Relaxed structures from a DFT study of O on C's site near the interface of SiO2 on the polar faces of 4H-SiC

They can include metastable forms and reference structures, such as a clean host or a free molecule. Learned potentials proposed many of the starting structures, and made any amorphous part.

A periodic cell (C90H8O64Si120, charge +2), relaxed in HSE06:
282
Lattice="11.0972 0 0 -0.4268 11.089 0 -0.8096 0.6209 25.9901" pbc="T T T"
C 4.056 4.632 0.511
C 3.166 7.623 0.636
C 7.963 1.048 0.738
C 4.932 1.631 0.664
C 0.966 5.299 0.725
C 6.152 6.863 0.717
C 8.273 9.031 0.71
C 10.85 0.114 0.776
C 1.885 2.381 0.768
C 10.011 3.051 0.801
C 7.029 3.89 0.788
C 9.184 6.068 0.811
C 0.184 8.291 0.825
C 5.305 9.817 0.795
C 2.317 10.561 0.773
Si 3.625 2.898 1.231
Si 2.748 5.846 1.163
Si 5.731 5.126 1.29
Si 7.854 7.322 1.346
Si 4.873 8.084 1.317
Si 1.898 8.819 1.334
Si 7.04 10.329 1.265
Si 1.454 0.664 1.379
Si 6.596 2.175 1.352
Si 0.602 3.578 1.385
Si 8.737 4.319 1.389
Si -0.228 6.581 1.438
Si 9.979 9.503 1.376
Si 4.032 11.043 1.352
Si 9.633 1.366 1.5
C 2.748 5.839 3.129
C 6.592 2.15 3.244
C 3.619 2.894 3.168
C 5.724 5.111 3.2
C 7.874 7.32 3.237
C 4.875 8.073 3.241
C 7.036 10.313 3.196
C 1.467 0.668 3.267
C 9.601 1.388 3.338
C 0.618 3.608 3.268
C 8.733 4.358 3.267
C -0.221 6.572 3.296
C 1.909 8.805 3.262
C 10.001 9.521 3.265
C 4.034 11.029 3.271
Si 3.608 9.304 3.747
Si 3.174 1.185 3.849
Si 5.307 3.386 3.841
Si 2.337 4.119 3.819
Si 4.441 6.327 3.814
Si 1.494 7.056 3.844
Si 6.604 8.577 3.825
Si 6.184 0.431 3.854
Si 0.206 1.898 3.921
Si 8.299 2.634 3.888
Si 10.443 4.841 3.89
Si 7.437 5.593 3.851
Si 9.581 7.804 3.885
Si 0.61 10.035 3.873
Si 8.73 10.754 3.897
C 5.308 3.383 5.742
C 2.343 4.12 5.732
C 7.438 5.597 5.744
C 4.438 6.359 5.723
C 1.511 7.078 5.743
C 6.57 8.579 5.73
C 6.163 0.399 5.75
C 3.183 1.151 5.756
C 0.202 1.894 5.795
C 8.295 2.628 5.768
C 10.445 4.849 5.768
C 9.58 7.81 5.768
O 3.609 9.295 5.757
C 0.643 10.03 5.771
C 8.728 10.754 5.778
Si 1.472 0.676 6.421
Si 9.579 1.397 6.393
Si 6.589 2.151 6.386
Si 3.615 2.902 6.398
Si 0.637 3.627 6.388
Si 8.727 4.36 6.377
Si 5.736 5.107 6.368
Si 2.759 5.828 6.399
Si -0.231 6.573 6.378
Si 7.867 7.319 6.369
Si 4.956 7.995 6.405
Si 1.804 8.763 6.429
Si 10.001 9.528 6.409
Si 7.028 10.281 6.413
Si 4.066 11.137 6.434
C 8.73 4.359 8.245
C 5.722 5.115 8.239
C -0.211 6.584 8.242
C 7.859 7.337 8.233
C 4.872 8.079 8.247
C 1.478 0.673 8.293
C 9.576 1.393 8.256
C 6.579 2.126 8.257
C 3.612 2.884 8.283
C 0.644 3.629 8.257
C 2.758 5.84 8.28
C 1.925 8.802 8.264
C 10.014 9.538 8.28
C 7.016 10.283 8.287
C 4.031 11.005 8.272
Si 6.994 3.86 8.842
Si 9.161 6.114 8.831
Si 7.878 0.924 8.929
Si 1.906 2.407 8.938
Si 10.039 3.107 8.857
Si 4.033 4.606 8.93
Si 1.048 5.343 8.923
Si 6.171 6.825 8.896
Si 3.186 7.553 8.929
Si 0.186 8.298 8.91
Si 8.299 9.047 8.915
Si 5.321 9.789 8.935
Si 2.322 10.533 8.928
Si -0.669 11.271 8.92
Si 4.886 1.665 8.953
C 10.052 3.094 10.708
C 6.981 3.849 10.682
C 9.161 6.123 10.669
C 7.878 0.925 10.824
C 1.907 2.412 10.829
C 4.037 4.609 10.821
C 1.051 5.343 10.818
C 6.161 6.836 10.776
C 3.193 7.569 10.815
C 0.198 8.297 10.784
C 8.296 9.047 10.794
C 5.308 9.785 10.819
C 2.329 10.525 10.797
C -0.669 11.277 10.797
C 4.878 1.647 10.863
Si 8.732 4.355 11.098
Si 1.47 0.679 11.415
Si 5.77 5.093 11.394
Si -0.258 6.56 11.404
Si 7.882 7.301 11.394
Si 1.898 8.8 11.427
Si 10.014 9.546 11.402
Si 7.022 10.283 11.448
Si 9.587 1.429 11.466
Si 6.607 2.166 11.46
Si 3.598 2.902 11.511
Si 0.601 3.622 11.468
Si 2.763 5.842 11.463
Si 4.9 8.062 11.474
Si 4.022 10.998 11.491
C 8.738 4.338 12.816
C 1.476 0.678 13.26
C 5.818 5.083 13.262
C -0.286 6.532 13.294
C 7.899 7.268 13.277
C 1.878 8.797 13.288
C 10.017 9.557 13.26
C 7.018 10.281 13.325
C 9.582 1.453 13.428
C 6.619 2.179 13.378
C 0.562 3.626 13.406
C 2.784 5.86 13.354
C 4.919 8.056 13.4
C 4.019 10.979 13.399
C 3.582 2.922 13.458
Si 10.192 4.792 13.848
Si 7.638 5.436 13.794
Si 9.594 7.814 13.847
Si 8.355 2.882 13.879
Si 4.556 6.298 13.926
Si 1.42 7.072 13.898
Si 0.617 10.047 13.886
Si 8.729 10.774 13.933
Si 6.168 0.431 13.973
Si 3.16 1.147 13.966
Si 0.225 1.873 13.997
Si 5.349 3.417 13.964
Si 2.243 4.199 14.048
Si 6.665 8.527 13.963
Si 3.554 9.213 14.041
C 8.718 4.408 15.132
H 1.26 7.146 15.344
O 4.799 6.162 15.545
O 9.537 7.943 15.471
O 0.669 10.217 15.523
O 6.058 0.448 15.581
O 2.951 1.025 15.588
O 0.431 1.659 15.647
O 5.515 3.635 15.585
O 6.993 8.56 15.585
O 3.322 8.931 15.646
O 8.735 10.508 15.555
O 1.981 4.49 15.652
Si 8.487 9.001 16.132
Si 1.528 0.543 16.224
H 8.701 4.448 16.217
Si 5.182 4.916 16.523
H 10.407 1.785 17.113
Si 2.391 5.135 17.097
O 2.436 6.749 17.078
Si 3.071 8.244 17.117
Si 6.218 0.747 17.152
O 7.452 1.77 17.319
O 3.869 4.566 17.39
O 4.886 1.458 17.748
O 6.263 5.279 17.654
O 8.752 8.944 17.693
O 4.527 8.188 17.793
O 1.22 11.494 17.819
O 6.065 10.399 17.853
O 10.014 1.544 17.959
O 2.071 9.099 18.055
O 1.5 4.586 18.326
Si 8.602 2.159 18.386
O 8.709 3.78 18.501
Si 5.574 9.067 18.638
O 8.946 6.479 18.706
Si 8.386 7.983 18.937
Si 1.473 10.318 18.937
O 6.776 8.069 19.039
Si 4.548 2.217 19.144
O 2.987 2.604 19.272
Si 5.872 5.039 19.252
O 5.475 3.487 19.411
Si 8.69 5.072 19.48
Si 1.881 3.705 19.647
H 4.822 5.937 19.723
O 0.064 10.02 19.654
O 8.163 1.466 19.782
O 4.864 9.56 19.988
O 7.217 5.228 20.131
O 0.529 3.003 20.192
O 2.508 10.655 20.157
O 4.954 1.166 20.294
O 9.045 8.591 20.265
O 9.781 4.849 20.643
Si 4.055 10.765 20.663
Si 10.085 9.692 20.809
O 2.433 4.654 20.873
Si 8.673 1.166 21.275
Si -0.518 3.596 21.286
O 9.243 10.977 21.314
O 9.54 2.459 21.743
O 1.065 6.702 21.767
O -0.24 9.021 22.073
O 7.355 0.933 22.217
Si 1.65 5.242 22.165
O 4.514 10.676 22.22
O 0.407 4.222 22.488
Si 0.196 7.641 22.75
Si 5.624 11.52 23.053
O 9.977 6.796 23.221
O 2.531 5.488 23.511
O 5.226 1.553 23.854
O 8.82 4.471 24.136
O 1.139 7.925 24.053
O 9.76 2.038 24.342
O 4.137 3.699 24.259
O 5.077 5.993 24.336
O 3.934 8.187 24.291
O 6.682 8.239 24.312
O 6.16 10.646 24.301
O 2.622 1.593 24.393
O 2.391 10.123 24.36
O 8.714 10.375 24.363
O -0.001 11.246 24.357
Si 9.596 5.881 24.479
Si 3.677 5.172 24.601
Si 4.085 2.198 24.752
Si 5.317 7.516 24.826
Si 2.435 8.563 24.76
Si 7.313 9.675 24.835
Si 1.499 11.327 24.907
Si 9.629 11.632 24.894
Si 8.793 3.126 25.059
O -0.098 5.656 25.311
O 7.445 2.145 25.359
O 8.575 6.779 25.377
H 0.992 3.01 25.664
H 6.247 4.496 25.683
H -0.631 8.868 25.72
H 4.467 10.451 25.691

A periodic cell (C90H8O64Si120, charge +1, net moment 1 μB), relaxed in HSE06:
282
Lattice="11.0972 0 0 -0.4268 11.089 0 -0.8096 0.6209 25.9901" pbc="T T T"
C 4.055 4.616 0.515
C 3.163 7.606 0.632
C 7.961 1.033 0.741
C 4.928 1.608 0.681
C 0.964 5.284 0.727
C 6.152 6.845 0.708
C 8.268 9.018 0.71
C 10.848 0.101 0.779
C 1.884 2.367 0.773
C 10.01 3.037 0.802
C 7.027 3.87 0.787
C 9.178 6.052 0.808
C 0.174 8.274 0.812
C 5.301 9.801 0.801
C 2.315 10.543 0.781
Si 3.624 2.881 1.246
Si 2.746 5.832 1.17
Si 5.732 5.11 1.293
Si 7.85 7.307 1.348
Si 4.874 8.063 1.32
Si 1.887 8.798 1.335
Si 7.034 10.316 1.275
Si 1.454 0.65 1.389
Si 6.594 2.158 1.364
Si 0.602 3.564 1.392
Si 8.732 4.303 1.393
Si -0.234 6.566 1.437
Si 9.975 9.488 1.379
Si 4.026 11.017 1.389
Si 9.63 1.353 1.507
C 2.745 5.823 3.127
C 6.589 2.133 3.249
C 3.62 2.878 3.174
C 5.727 5.092 3.196
C 7.87 7.308 3.235
C 4.878 8.042 3.217
C 1.891 8.778 3.236
C 7.032 10.303 3.199
C 1.468 0.657 3.271
C 9.599 1.377 3.342
C 0.616 3.595 3.271
C 8.729 4.344 3.266
C -0.232 6.555 3.291
C 9.998 9.51 3.263
C 4.024 10.986 3.308
Si 5.309 3.371 3.849
Si 2.336 4.107 3.827
Si 4.444 6.305 3.816
Si 1.482 7.038 3.845
Si 6.593 8.564 3.822
Si 3.589 9.232 3.793
Si 6.175 0.416 3.878
Si 3.178 1.169 3.874
Si 0.206 1.885 3.928
Si 8.296 2.623 3.897
Si 10.438 4.828 3.893
Si 7.434 5.582 3.853
Si 9.576 7.793 3.885
Si 0.614 10.019 3.869
Si 8.726 10.742 3.902
O 3.511 8.898 5.575
C 5.316 3.377 5.747
C 2.337 4.128 5.736
C 7.439 5.597 5.744
C 4.45 6.31 5.723
C 1.473 7.049 5.742
C 6.549 8.578 5.722
C 6.202 0.44 5.764
C 3.171 1.211 5.768
C 0.203 1.888 5.799
C 8.306 2.639 5.775
C 10.44 4.842 5.769
C 9.575 7.808 5.766
C 0.663 10.022 5.762
C 8.731 10.747 5.781
Si 1.489 0.674 6.414
Si 9.58 1.396 6.392
Si 6.602 2.159 6.393
Si 3.614 2.919 6.402
Si 0.638 3.623 6.386
Si 8.73 4.364 6.377
Si 5.737 5.095 6.366
Si 2.752 5.828 6.389
Si -0.236 6.563 6.372
Si 7.853 7.328 6.361
Si 4.904 7.988 6.359
Si 1.853 8.741 6.38
Si 10.017 9.527 6.4
Si 7.018 10.282 6.407
Si 4.522 0.172 6.514
C 8.735 4.371 8.249
C 5.726 5.126 8.242
C -0.21 6.592 8.241
C 7.859 7.349 8.229
C 4.864 8.094 8.225
C 1.941 8.813 8.24
C 1.487 0.68 8.293
C 9.58 1.399 8.258
C 6.59 2.147 8.27
C 3.617 2.905 8.295
C 0.647 3.635 8.258
C 2.758 5.852 8.278
C 10.021 9.546 8.275
C 7.017 10.292 8.287
C 4.05 11.072 8.353
Si 7 3.877 8.846
Si 9.163 6.128 8.826
Si 7.879 0.935 8.927
Si 1.914 2.416 8.935
Si 10.042 3.116 8.854
Si 4.034 4.624 8.929
Si 1.052 5.353 8.915
Si 6.163 6.847 8.879
Si 3.189 7.57 8.918
Si 0.204 8.312 8.89
Si 8.302 9.059 8.904
Si 5.313 9.807 8.928
Si 2.341 10.544 8.921
Si -0.659 11.28 8.912
Si 4.896 1.698 8.982
C 10.055 3.107 10.708
C 6.987 3.868 10.689
C 9.165 6.138 10.667
C 7.88 0.939 10.828
C 1.913 2.425 10.832
C 4.04 4.628 10.826
C 1.054 5.356 10.815
C 6.163 6.853 10.77
C 3.196 7.585 10.812
C 0.206 8.312 10.774
C 8.301 9.061 10.79
C 5.313 9.798 10.822
C 2.332 10.538 10.8
C -0.664 11.29 10.795
C 4.887 1.682 10.893
Si 8.737 4.371 11.095
Si 1.475 0.691 11.411
Si 5.773 5.112 11.39
Si -0.253 6.576 11.393
Si 7.884 7.316 11.384
Si 1.903 8.816 11.42
Si 10.02 9.558 11.391
Si 7.025 10.295 11.443
Si 9.591 1.441 11.46
Si 6.614 2.186 11.468
Si 3.602 2.923 11.518
Si 0.606 3.635 11.462
Si 2.766 5.859 11.457
Si 4.903 8.078 11.467
Si 4.027 11.018 11.485
C 8.744 4.353 12.816
C 1.48 0.692 13.262
C 5.821 5.099 13.265
C -0.282 6.548 13.287
C 7.902 7.283 13.272
C 1.881 8.81 13.287
C 10.021 9.57 13.255
C 7.023 10.294 13.325
C 9.587 1.466 13.429
C 6.628 2.195 13.39
C 0.566 3.641 13.407
C 2.786 5.875 13.355
C 4.921 8.069 13.4
C 4.023 10.995 13.402
C 3.583 2.94 13.469
Si 10.198 4.809 13.844
Si 7.643 5.451 13.79
Si 9.598 7.828 13.838
Si 8.363 2.898 13.88
Si 4.558 6.313 13.923
Si 1.422 7.087 13.893
Si 0.621 10.06 13.881
Si 8.733 10.786 13.928
Si 6.173 0.444 13.97
Si 3.164 1.162 13.966
Si 0.229 1.887 13.995
Si 5.353 3.433 13.966
Si 2.246 4.213 14.046
Si 6.667 8.54 13.957
Si 3.558 9.229 14.035
C 8.726 4.427 15.132
H 1.258 7.159 15.339
O 4.795 6.177 15.547
O 9.541 7.952 15.465
O 0.67 10.226 15.522
O 6.062 0.451 15.582
O 2.952 1.036 15.591
O 0.431 1.669 15.65
O 5.519 3.65 15.59
O 6.996 8.569 15.582
O 3.324 8.946 15.646
O 8.74 10.518 15.554
O 1.981 4.504 15.655
Si 8.491 9.009 16.123
Si 1.528 0.553 16.22
H 8.71 4.469 16.217
Si 5.182 4.931 16.521
Si 6.217 0.754 17.148
H 10.398 1.782 17.101
Si 2.391 5.149 17.095
O 2.435 6.762 17.081
Si 3.07 8.256 17.111
O 7.448 1.779 17.324
O 3.871 4.582 17.394
O 4.884 1.465 17.745
O 6.262 5.293 17.657
O 8.752 8.945 17.687
O 4.526 8.198 17.793
O 1.216 11.501 17.818
O 6.065 10.41 17.858
O 10.012 1.55 17.953
O 2.072 9.108 18.055
O 1.502 4.599 18.326
Si 8.601 2.16 18.389
O 8.706 3.782 18.512
Si 5.572 9.076 18.638
O 8.941 6.481 18.708
Si 8.384 7.988 18.932
Si 1.471 10.327 18.935
O 6.774 8.077 19.038
Si 4.545 2.224 19.14
O 2.983 2.61 19.265
Si 5.868 5.047 19.252
O 5.471 3.494 19.408
Si 8.685 5.076 19.486
Si 1.879 3.712 19.644
H 4.818 5.943 19.726
O 0.065 10.025 19.658
O 8.167 1.46 19.783
O 4.862 9.567 19.988
O 7.212 5.233 20.135
O 0.524 3.011 20.182
O 2.506 10.664 20.155
O 4.951 1.174 20.289
O 9.043 8.595 20.259
O 9.776 4.852 20.649
Si 4.053 10.773 20.664
Si 10.086 9.689 20.813
O 2.435 4.651 20.874
Si 8.671 1.162 21.28
Si -0.519 3.596 21.286
O 9.242 10.974 21.318
O 9.54 2.457 21.738
O 1.061 6.691 21.767
O -0.243 9.007 22.069
O 7.35 0.934 22.215
Si 1.653 5.234 22.171
O 4.511 10.684 22.218
O 0.409 4.212 22.486
Si 0.193 7.628 22.755
Si 5.623 11.519 23.062
O 9.974 6.781 23.221
O 2.534 5.474 23.513
O 5.225 1.547 23.865
O 1.14 7.913 24.049
O 8.827 4.45 24.13
O 9.759 2.02 24.34
O 4.126 3.68 24.27
O 5.073 5.976 24.328
O 3.933 8.171 24.285
O 6.677 8.229 24.305
O 6.161 10.634 24.295
O 2.623 1.573 24.398
O 2.387 10.107 24.361
O 8.711 10.364 24.363
O -0.001 11.231 24.363
Si 9.592 5.864 24.483
Si 3.676 5.157 24.613
Si 4.08 2.181 24.774
Si 5.316 7.499 24.826
Si 2.436 8.548 24.766
Si 7.31 9.662 24.84
Si 1.499 11.31 24.922
Si 9.63 11.617 24.903
Si 8.796 3.109 25.064
O -0.1 5.649 25.31
O 7.448 2.128 25.36
O 8.559 6.754 25.371
H 0.995 2.998 25.669
H 6.247 4.473 25.682
H -0.654 8.849 25.707
H 4.454 10.449 25.699

A periodic cell (C90H8O64Si120), relaxed in HSE06:
282
Lattice="11.0972 0 0 -0.4268 11.089 0 -0.8096 0.6209 25.9901" pbc="T T T"
C 4.093 4.598 0.51
C 3.207 7.589 0.632
C 8 1.013 0.739
C 4.962 1.587 0.693
C 1.009 5.267 0.732
C 6.218 6.805 0.659
C 8.312 8.996 0.702
C 10.886 0.083 0.788
C 1.919 2.346 0.786
C 10.052 3.018 0.805
C 7.073 3.842 0.781
C 9.233 6.032 0.813
C 5.342 9.785 0.783
C 2.355 10.525 0.803
C 0.241 8.264 0.854
Si 2.786 5.82 1.176
Si 3.658 2.862 1.255
Si 5.78 5.086 1.277
Si 7.9 7.28 1.335
Si 4.941 8.029 1.277
Si 7.069 10.296 1.271
Si 1.492 0.629 1.412
Si 6.63 2.133 1.372
Si 0.641 3.549 1.402
Si 8.774 4.285 1.398
Si 1.962 8.788 1.405
Si 10.02 9.469 1.394
Si 4.066 10.986 1.42
Si 9.665 1.334 1.513
Si -0.18 6.554 1.457
C 2.778 5.815 3.126
C 4.987 7.969 3.113
C 3.645 2.862 3.179
C 5.771 5.055 3.175
C 7.934 7.278 3.215
C 7.063 10.287 3.19
C 1.494 0.643 3.292
C 9.626 1.365 3.347
C 6.618 2.108 3.258
C 0.644 3.587 3.278
C 8.767 4.327 3.271
C -0.176 6.549 3.312
C 1.992 8.781 3.311
C 10.036 9.498 3.273
C 4.062 10.953 3.318
Si 5.334 3.351 3.845
Si 2.363 4.107 3.83
Si 7.467 5.567 3.845
Si 4.495 6.28 3.776
Si 6.656 8.528 3.789
Si 6.182 0.387 3.887
Si 3.21 1.143 3.887
Si 0.228 1.879 3.936
Si 8.316 2.607 3.899
Si 10.471 4.828 3.902
Si 1.54 7.063 3.879
Si 9.619 7.781 3.891
Si 3.792 9.13 3.935
Si 0.655 10.003 3.911
Si 8.746 10.729 3.906
C 5.311 3.372 5.745
C 2.329 4.168 5.739
C 7.448 5.59 5.736
C 4.468 6.294 5.677
C 6.64 8.555 5.686
C 6.097 0.377 5.785
C 3.137 1.26 5.781
C 0.176 1.923 5.808
C 8.278 2.626 5.779
C 10.448 4.869 5.779
C 1.532 7.15 5.78
C 9.594 7.81 5.773
C 0.534 10.074 5.797
C 8.682 10.767 5.784
Si 4.88 8.072 6.122
O 3.139 9.758 6.179
Si 5.737 5.103 6.346
Si 7.874 7.321 6.349
Si 1.443 0.707 6.422
Si 9.559 1.402 6.394
Si 6.563 2.127 6.39
Si 3.595 2.953 6.396
Si 0.633 3.65 6.389
Si 8.725 4.364 6.372
Si 2.776 5.878 6.382
Si -0.206 6.603 6.384
Si 9.952 9.548 6.409
Si 6.983 10.264 6.395
Si 1.757 8.892 6.501
Si 3.939 11.179 6.502
C 4.825 8.126 8.134
C 8.715 4.375 8.248
C 5.706 5.137 8.228
C 7.838 7.354 8.222
C 1.451 0.7 8.308
C 9.553 1.41 8.264
C 6.559 2.15 8.269
C 3.594 2.925 8.296
C 0.628 3.653 8.265
C 2.744 5.872 8.276
C -0.234 6.604 8.256
C 1.838 8.828 8.345
C 9.974 9.556 8.294
C 6.985 10.297 8.283
C 4.004 11.093 8.352
Si 6.974 3.887 8.832
Si 9.135 6.134 8.821
Si 6.116 6.88 8.825
Si 7.85 0.937 8.919
Si 1.89 2.433 8.936
Si 10.021 3.126 8.852
Si 4.014 4.644 8.918
Si 1.036 5.373 8.914
Si 3.162 7.604 8.889
Si 0.145 8.319 8.94
Si 8.262 9.066 8.903
Si 5.272 9.813 8.894
Si -0.694 11.288 8.919
Si 4.865 1.708 8.98
Si 2.295 10.562 8.952
C 10.03 3.117 10.711
C 6.959 3.877 10.681
C 9.134 6.145 10.668
C 6.127 6.869 10.743
C 7.851 0.948 10.827
C 1.885 2.438 10.839
C 4.013 4.64 10.821
C 1.028 5.37 10.821
C 3.169 7.6 10.804
C 0.156 8.318 10.815
C 8.265 9.071 10.794
C 5.277 9.809 10.808
C 2.296 10.556 10.826
C -0.695 11.299 10.808
C 4.856 1.689 10.892
Si 8.708 4.379 11.09
Si 1.443 0.705 11.421
Si 5.745 5.129 11.371
Si 2.741 5.876 11.448
Si -0.288 6.582 11.403
Si 7.847 7.325 11.37
Si 1.869 8.824 11.421
Si 9.979 9.569 11.405
Si 6.988 10.304 11.433
Si 9.56 1.451 11.459
Si 6.585 2.196 11.458
Si 3.575 2.936 11.512
Si 0.579 3.648 11.462
Si 4.872 8.089 11.451
Si 3.997 11.027 11.484
C 8.715 4.361 12.813
C 1.449 0.704 13.274
C 5.793 5.111 13.253
C -0.313 6.552 13.299
C 7.87 7.292 13.266
C 1.852 8.819 13.295
C 9.987 9.583 13.27
C 6.992 10.304 13.321
C 9.556 1.477 13.436
C 6.599 2.205 13.384
C 0.537 3.651 13.413
C 2.759 5.887 13.353
C 4.893 8.08 13.393
C 3.996 11.006 13.405
C 3.557 2.951 13.467
Si 10.166 4.816 13.846
Si 7.612 5.461 13.782
Si 9.565 7.835 13.838
Si 8.331 2.908 13.876
Si 4.531 6.325 13.912
Si 1.394 7.095 13.895
Si 6.636 8.549 13.95
Si 0.591 10.069 13.887
Si 8.699 10.798 13.931
Si 6.146 0.455 13.965
Si 3.136 1.173 13.966
Si 0.199 1.898 14
Si 5.326 3.445 13.954
Si 2.221 4.225 14.041
Si 3.532 9.238 14.031
C 8.69 4.434 15.13
H 1.236 7.163 15.342
O 4.775 6.188 15.54
O 9.504 7.957 15.467
O 0.646 10.235 15.531
O 6.051 0.464 15.581
O 2.929 1.049 15.595
O 5.497 3.661 15.582
O 6.962 8.578 15.58
O 3.31 8.958 15.648
O 8.701 10.528 15.56
O 0.405 1.679 15.659
O 1.967 4.513 15.656
Si 8.456 9.016 16.121
Si 1.506 0.563 16.222
H 8.671 4.477 16.214
Si 5.167 4.943 16.511
Si 6.208 0.759 17.145
H 10.382 1.784 17.087
Si 2.38 5.159 17.091
O 2.422 6.773 17.086
Si 3.063 8.265 17.108
O 7.436 1.785 17.334
O 3.861 4.597 17.393
O 6.25 5.302 17.647
O 4.873 1.464 17.743
O 8.726 8.95 17.686
O 4.52 8.201 17.789
O 1.204 11.508 17.821
O 10.004 1.558 17.946
O 6.058 10.413 17.855
O 2.074 9.119 18.062
O 1.493 4.609 18.325
Si 8.595 2.163 18.391
O 8.698 3.785 18.517
Si 5.562 9.082 18.636
O 8.93 6.486 18.713
Si 8.371 7.994 18.934
Si 1.468 10.336 18.938
O 6.761 8.082 19.047
Si 4.535 2.228 19.135
Si 5.857 5.052 19.241
O 2.973 2.611 19.252
O 5.46 3.5 19.397
Si 8.676 5.08 19.49
Si 1.874 3.717 19.638
H 4.809 5.948 19.718
O 0.064 10.022 19.658
O 8.175 1.459 19.786
O 4.847 9.576 19.981
O 7.198 5.237 20.129
O 0.515 3.021 20.174
O 2.501 10.679 20.16
O 4.944 1.185 20.288
O 9.037 8.602 20.258
O 9.766 4.856 20.654
Si 4.05 10.784 20.67
Si 10.09 9.684 20.818
O 2.443 4.645 20.867
Si 8.68 1.162 21.285
Si -0.52 3.604 21.288
O 9.254 10.975 21.32
O 9.545 2.46 21.737
O 1.085 6.688 21.762
O -0.235 8.993 22.064
O 7.357 0.933 22.211
Si 1.671 5.231 22.172
O 4.523 10.689 22.217
O 0.419 4.214 22.478
Si 0.219 7.621 22.761
Si 5.641 11.508 23.073
O 10.009 6.764 23.223
O 2.556 5.457 23.507
O 5.252 1.53 23.884
O 1.175 7.911 24.04
O 8.876 4.429 24.13
O 9.805 2 24.342
O 4.135 3.655 24.263
O 5.1 5.948 24.284
O 3.966 8.144 24.278
O 6.718 8.213 24.267
O 6.197 10.609 24.281
O 2.65 1.549 24.414
O 2.427 10.092 24.37
O 8.745 10.353 24.356
O 0.038 11.202 24.378
Si 9.636 5.846 24.491
Si 3.704 5.137 24.608
Si 4.104 2.162 24.797
Si 5.363 7.466 24.796
Si 2.473 8.532 24.776
Si 7.349 9.64 24.834
Si 9.669 11.597 24.916
Si 1.535 11.284 24.951
Si 8.841 3.089 25.071
O -0.056 5.638 25.311
O 7.492 2.11 25.357
O 8.602 6.734 25.373
H 1.024 2.97 25.682
H 6.299 4.433 25.677
H -0.554 8.849 25.749
H 4.485 10.466 25.683
